{"compound": "ordered Zr1.5Ti0.5Te2P", "system": "two-dimensional crystal", "method": "PET-OMAD-S (machine-learned potential)", "mixing energy relative to isostructural Ti2Te2P and Zr2Te2P sheets [meV/atom]": 10.93}